{"compound": "CaPt5", "space_group": "P6/mmm", "method": "r²SCAN", "highest phonon energy [meV]": 31}
{"compound": "Er-Ni-Al compound ErNiAl4", "space_group": "Cmcm", "method": "r²SCAN", "highest phonon energy [meV]": 52}
{"compound": "Ni-Zr-Sn compound Ni2ZrSn", "space_group": "Fm-3m", "method": "PBEsol + SOC", "highest phonon energy [meV]": 27}
{"compound": "spinel Mg2GeO4", "system": "hole transport", "method": "PBEsol on HSE06 bands + SOC", "highest phonon energy [meV]": 100}
{"compound": "hafnium zinc antimonide (Hf5ZnSb3)", "space_group": "P6_3/mcm", "method": "r²SCAN", "highest phonon energy [meV]": 27}
{"compound": "Pr-Rh-In compound PrRhIn", "space_group": "P-62m", "method": "r²SCAN", "highest phonon energy [meV]": 22}
{"compound": "molybdenum cobalt boride (MoCo2B4)", "space_group": "Immm", "method": "r²SCAN", "highest phonon energy [meV]": 100}
{"compound": "GaAl2C", "space_group": "P63/mmc", "method": "r²SCAN", "highest phonon energy [meV]": 99}
{"compound": "ilmenite-type SnCaO3", "system": "conduction-band electrons", "method": "PBEsol on HSE06 bands", "highest phonon energy [meV]": 81}
{"compound": "yttrium palladium sulfide (YPd3S4)", "space_group": "Pm-3n", "method": "r²SCAN", "highest phonon energy [meV]": 46}
{"compound": "Nd-Pd-Ga compound NdPdGa", "space_group": "Pnma", "method": "r²SCAN", "highest phonon energy [meV]": 23}
{"compound": "lanthanum nickel platinum phosphide (La2NiPtP2)", "space_group": "P-6m2", "method": "r²SCAN", "highest phonon energy [meV]": 45}
{"compound": "yttrium nickel boride (YNi4B)", "space_group": "P6/mmm", "method": "r²SCAN", "highest phonon energy [meV]": 78}
{"compound": "scandium tin boride (Sc3SnB)", "space_group": "Pm-3m", "method": "r²SCAN", "highest phonon energy [meV]": 72}
{"compound": "HfSn2", "space_group": "P6222", "method": "r²SCAN", "highest phonon energy [meV]": 24}
{"compound": "B1 ZrC", "method": "r²SCAN", "highest phonon energy [meV]": 84}
{"compound": "yttrium cobalt aluminum germanide (Y2CoAl4Ge2)", "space_group": "I4/mmm", "method": "r²SCAN", "highest phonon energy [meV]": 52}
{"compound": "yttrium rhodium silicide (YRh3Si2)", "space_group": "Imma", "method": "r²SCAN", "highest phonon energy [meV]": 59}
{"compound": "HoPtSi", "space_group": "Pnma", "method": "r²SCAN", "highest phonon energy [meV]": 43}
{"compound": "titanium carbide (Ti2C)", "space_group": "Fd-3m", "method": "r²SCAN", "highest phonon energy [meV]": 90}
{"compound": "Ti-Zn-Ga compound Ti2ZnGa3", "space_group": "Cmmm", "method": "r²SCAN", "highest phonon energy [meV]": 38}
{"compound": "Ni-Cu-Zn compound NiCuZn2", "space_group": "P4/mmm", "method": "r²SCAN", "highest phonon energy [meV]": 32}
{"compound": "strontium rhodium boride (Sr5Rh14B10)", "space_group": "Fmmm", "method": "PBEsol", "highest phonon energy [meV]": 85}
{"compound": "niobium nitride (Nb4N5)", "space_group": "I4/m", "method": "r²SCAN", "highest phonon energy [meV]": 84}
{"compound": "Mg-Pt compound Mg2Pt", "space_group": "I4/mcm", "method": "PBEsol + SOC", "highest phonon energy [meV]": 42}
{"compound": "barium strontium gallium silicide (BaSrGa2Si2)", "space_group": "P-3m1", "method": "r²SCAN", "highest phonon energy [meV]": 45}
{"compound": "Sc8As4S3", "space_group": "C2/m", "method": "r²SCAN", "highest phonon energy [meV]": 37}
{"compound": "SrRh2As2", "space_group": "P21/c", "method": "PBEsol", "highest phonon energy [meV]": 34}
{"compound": "niobium sulfide (Nb3S4)", "space_group": "P6_3/m", "method": "r²SCAN", "highest phonon energy [meV]": 50}
{"compound": "alpha-WB", "method": "PBEsol + SOC", "highest phonon energy [meV]": 86}
{"compound": "thorium copper silicide (ThCu2Si2)", "space_group": "I4/mmm", "method": "r²SCAN", "highest phonon energy [meV]": 51}
{"compound": "cubic Laves phase Ir2Y", "method": "r²SCAN", "highest phonon energy [meV]": 27}